formula, space group, functional, net magnetic moment [μB per atom]
NaMnBi, Cmcm, r²SCAN+rVV10, 0.00